Simulation summary

Calculations on LaZnGe (space group P63/mmc) with r2SCAN meta-GGA yield a bulk modulus K of 75 GPa.